| Compound | Symmetry | System | Method | Remark | Result |
|---|---|---|---|---|---|
| clean (111) surface of silver | - | N atom (in H3N2; bonded to 2 H and N, and to Ag of the surface) of the adsorbed product of the step N2H4 → NHNH2* + H* (N2H4 dissociates at a bond to H), surface coverage 0.87 nm⁻² | PBEsol ΔSCF on r²SCAN+rVV10 geometries | not checked against measurements; the product may have lower forms | work-function-corrected N 1s BE shift (adsorbate-free surface Φ added) relative to N bonded to 2 H and N in gas-phase N₂H₄ -1.51 eV |
| perovskite CaTiO3 with 1 La for Ca and 1 Na for Ca in 8 formula units | - | lowest arrangement found, stress-free, space group Pm | HSE06 on r²SCAN+rVV10 geometries | not checked against measurements | computed energy band gap 4.0 eV |
| fluorinated wurtzite ZnO(10-10), with 11.9 F per nm² | - | I atom (in H2ISi; bonded to Si) of reacted SiH2I2 (split into FH2ISi (with F from the slab, with no bond to the surface) and I (on Zn)), coverage 0.75 per nm² | r²SCAN+rVV10 | the surface is metastable, as it has a lower form; other products may be lower | bond distance R(I–Si) 2.43 angstrom; z − z(top heavy atom of the adsorbate-free surface) 3.1 angstrom |
| aqueous cleavage of the Si-C bond of SiF3-CH=CH2 (a cluster model of a low-k film, as made or after a plasma) by acid hydrolysis with H3O⁺ | - | 3 extra explicit H2O, [etchant] = 1 M, associative pathway | LC-ωPBE-D3(BJ)/SMD//B3LYP-D4 | this method missed its lab check; the change with temperature is unreliable; probably too high, as the hydronium must stay beside the bond | log10 of the reaction rate per bond in 1/s from the Eyring equation at 80 °C with 1 M etchant -10.6; log10 of the reaction rate per bond in 1/s from the Eyring equation at 160 °C with 1 M etchant -8.3 |
| clean (0001) surface of cobalt | - | C atom (bonded to 2 C and S, and to Co of the surface) of intact adsorbed PhSH, surface coverage 1.19 nm⁻² | r²SCAN ΔSCF on r²SCAN+rVV10 geometries | not checked against measurements; at best metastable, as a reacted form is lower | core-level C 1s binding-energy shift (relative to C bonded to 2 C and S in gaseous PhSH, after adding the adsorbate-free surface's work function) -1.31 eV; initial-state part of the C 1s shift (relative to C bonded to 2 C and S in gaseous PhSH, after adding the adsorbate-free surface's work function) 1.68 eV; final-state (screening) part of the C 1s shift (relative to C bonded to 2 C and S in gaseous PhSH, after adding the adsorbate-free surface's work function) -2.99 eV |
| atomic Ni adsorbed on Si-terminated NiSi2(111) precovered with 15.6 Si per nm² | - | 1.15 nm² cell | r²SCAN+rVV10//rev-vdW-DF2 | the same calculation in rev-vdW-DF2 missed its lab check on clean surfaces | ΔEf (reference: Ni(s)) -0.10 eV; adsorption energy difference from the bare surface (positive if weaker) 0.18 eV |
| diamond cubic Si | Fd-3m | Bi on Si's site next to interstitial C, net spin 0 μB at charge +1 and 1 μB at charge 0, in a metastable form at charge 0 | r²SCAN | such values missed their lab check | relaxation energy in charge state +1, from the equilibrium geometry of charge state 0 0.12 eV; SHR in charge state +1, from the geometry of charge state 0 5.9; effective mode energy in charge state +1, one-dimensional +1/0 configuration coordinate 20 meV; relaxation energy in charge state 0, from the equilibrium geometry of charge state +1 0.10 eV; SHR in charge state 0, from the geometry of charge state +1 4.5; effective mode energy in charge state 0, one-dimensional +1/0 configuration coordinate 22 meV |
| (101̄0) face of bare ruthenium | - | ordered monolayer of the phosphonic acid C12H27O3P (R-PO(OH)2 → RPO3H* + ½ H2, R = dodecyl), areal density 4.36 nm⁻², 1-molecule supercell | rev-vdW-DF2 | this kind of calculation missed its lab check; such tilts were far too large | chain tilt θt away from the perpendicular to the surface 39 degrees |
| hydroxylated monoclinic HfO₂(001) (7.6 bridging OH per nm²) with adsorbed HCOOH | - | molecular adsorption, coverage 0.95 nm⁻² | r²SCAN+rVV10 | at best metastable, as a reacted form is lower in r2SCAN+rVV10 | shortest bond from adsorbate O to surface Hf 2.32 angstrom; shortest O-H···O hydrogen bond length, from the adsorbate's H to the acceptor 1.50 angstrom; maximum adsorption-induced O–H bond length change 0.072 angstrom; maximum adsorption-induced C–O bond length change -0.056 angstrom; maximum adsorption-induced C–H bond length change -0.003 angstrom |
| abstraction reaction YCl₃ + CH₃ → YCl₂ + CH₃Cl in the gas phase | - | - | transition-state theory with Eckart tunneling on ωB97M-V//ωB97X-D3(BJ) | not checked against measurements | log10 P_rxn (per collision, T = 100 °C, high-pressure limit) -22.8; log10 P_rxn (per collision, T = 200 °C, high-pressure limit) -18.6; log10 P_rxn (per collision, T = 300 °C, high-pressure limit) -15.9; log10 P_rxn (per collision, T = 400 °C, high-pressure limit) -14.1 |
| elementary step Al(CH₃)₃* + NiCl₂* → Al(CH₃)₃Cl* + NiCl* on Al-terminated NiAl(100) | - | - | harmonic transition-state theory on optB88-vdW//rev-vdW-DF2 | the same calculation in rev-vdW-DF2 missed its lab check on barriers; a bond is so stretched that an adsorbate may be little more than its pieces; only an estimate, as no saddle converged; further bonds break past the saddle | log10 of the reverse rate constant in s⁻¹ at 300 °C, per site at unit coverages 12.1 |
| amorphous Ga-Zn oxide (Ga:Zn = 1:2) | - | Zn atom (with a share of the trapped electrons; neighbours O at 1.94, 2.08 and 2.15 Å; nearest metal Zn at 2.46 Å; 4.96 Å from the defect) at interstitial H (charge -1; as a hydroxyl; nearest metals Zn at 2.4 Å, Zn at 2.4 Å, Zn at 2.7 Å, Zn at 2.9 Å and Ga at 3.3 Å) | HSE06 ΔSCF on r²SCAN geometries | not checked against measurements; a learned potential made the glass; metals trap two of the electrons, and in HSE06 such forms are almost never as stable as charge +1; includes a lasting rearrangement of the glass; without the cell's charged background, about 0.2 eV higher per unit of positive charge | Zn 2p binding energy relative to the average for zinc in the defect-free film 0.05 eV |
| fluorite CoSi₂ Σ9 (221)[11̄0] symmetric tilt grain boundary with Ti replacing Co | - | 2.36 solutes per nm² of boundary | r²SCAN | the solute changed the boundary's structure | shortest titanium-silicon distance 2.55 angstrom; shortest titanium-cobalt distance 2.76 angstrom; Bader charge on the titanium solute 1.36 e; solute-induced expansion normal to the boundary (relative to the clean boundary) -0.11 angstrom |
| 3C-SiC (space group F-43m) doped with 1.5×10²¹ cm⁻³ S occupying 3.12% of the C sites | - | periodic neutral impurities, r2SCAN lattice of the undoped host, spin-orbit coupling neglected | TASK on r²SCAN geometries | not checked against measurements | fraction of spectral weight remaining in the unfolded band at the Fermi surface (FS) 67 %; S-projected weight of the band at EF 4.1 %; band weight on replaced host atom (undoped, at FS) 0.9 % |
| gaseous imidazole | - | C atom (bonded to H, C and N; the lower in binding energy of 2 such), molecule in isolation | CCSD(T) with a fixed core hole on r²SCAN+rVV10 geometries | - | C 1s core-level shift with respect to C bound to 4 H atoms in gaseous CH₄ -0.01 eV |
| non-crystalline In–Ga–Zn oxide with [In]:[Ga]:[Zn] = 1:3:2 | - | O atom (bonded to 1 Ga and 3 Zn; 3.99 Å from the defect) at an O vacancy (charge 0; the missing O was bonded to 1 In and 2 Ga; nearest metals Ga at 1.8 Å, In at 1.8 Å, Ga at 2.8 Å, Ga at 3.3 Å and Zn at 3.3 Å) | r²SCAN | not checked against measurements; a learned potential made the glass; with the core hole its sign may differ | initial-state O 1s core-level shift (CLS) from the mean O binding energy in the defect-free film 0.50 eV; O 1s binding energy shift in the initial-state approximation, relative to the same atom without the defect -0.08 eV |